1. (101) surface of α-cristobalite SiO2 with a single-silanol density of 4.9 nm⁻², surface O atom (bonded to Si, and to Si of the adsorbate; level with the adsorbate-free surface's top heavy atom) beside the adsorbed product of the step O-SiH(NMe2)2* + H → O-SiH(NMe2)(NMeCH2)* + H2 (earlier: SiH(NMe2)3 binds at O-H and loses NMe2 as HNMe2), surface concentration Γ = 0.61 nm⁻²: r2SCAN on r2SCAN+rVV10 geometries (remark: the product may have lower forms) O Bader charge (ground state) -1.63 e, q_Bader(O) with the core hole (hole charge included) -0.92 e
2. alpha-Al2O3, C_Al–Vac_O pair, charge +1, atom: O with 1 C at 1.34 Å and 2 Al at 1.96 to 2.24 Å, 1.3 Å from the defect: r2SCAN net Bader charge on O in the ground state -1.42 e, change in O Bader charge relative to the perfect crystal 0.25 e
3. monoclinic HfO2 in P21/c, interstitial Li, charge +1: r2SCAN net Bader charge of one oxygen atom located 3.2 Å from the centre of the defect -1.35 e, net Bader charge of one hafnium atom located 3.3 Å from the centre of the defect 2.65 e, net Bader charge of one oxygen atom located 3.4 Å from the centre of the defect -1.29 e, q_Bader(O) for one atom 3.9 Å from the defect center (lower of 2 distinct values at this distance) -1.35 e, net Bader charge of one oxygen atom located 3.9 Å from the center of the defect, for the higher-valued of 2 kinds of site there -1.29 e, net Bader charge of one oxygen atom located 4.3 Å from the centre of the defect -1.35 e
4. a-InGaZnO4 functionalized with OH at 6.9 groups/nm², surface O atom (bonded to H and Ga, and to Ga of the adsorbate; 0.3 Å below the adsorbate-free surface's top heavy atom) beside the adsorbed product of the step O-H* + O-GaMe2* → (O)2GaMe* + CH4 (earlier: GaMe3 binds at O-H and loses Me as CH4), surface concentration Γ = 0.86 nm⁻²: r2SCAN on r2SCAN+rVV10 geometries (remark: one small patch, and a learned potential made the glass; the surface is metastable, as it has a lower form; the product may have lower forms) O Bader charge (ground state) -1.29 e, q_Bader(O) with the core hole (hole charge included) -0.81 e